Simulation summary

Compound, Symmetry, System, Functional, Remark, top zone-centre optical mode [cm^-1]
MoTiGaC, P-3m1, -, PET-OMat-S (machine-learned potential), without LO-TO splitting, 641
La2Ag3Sn6, I4mm, -, PET-OMat-S (machine-learned potential), without LO-TO splitting, 196
Cd2Sn2AsSb3, C2, -, PBEsol, without LO-TO splitting, 205
Ta2Pd3Au4, C2/m, -, PET-MAD-S 1.6 (machine-learned potential), without LO-TO splitting, 189
C5H5Br2N, Pca21, at 4.5 GPa, rVV10, without LO-TO splitting, 3173
Fe3Co4Sn, P4/mmm, -, PET-OMat-S (machine-learned potential), without LO-TO splitting, 270
Hf2GaN, P63/mmc, -, HSE06, without LO-TO splitting, 548
InAg2Sb, P4/mmm, -, PET-OMAD-S (machine-learned potential), without LO-TO splitting, 143
Hf2VTiO8, C222, -, PET-OMat-S (machine-learned potential), without LO-TO splitting, 827
Y4Ir7Pb6, Im-3m, -, PBEsol, without LO-TO splitting, 184
Ge2Cd2S3Te, Cm, -, PET-MAD-S 1.6 (machine-learned potential), without LO-TO splitting, 295
sodium hexafluorotantalate (NaTaF6), P42/mcm, -, PET-MAD-S 1.6 (machine-learned potential), without LO-TO splitting, 679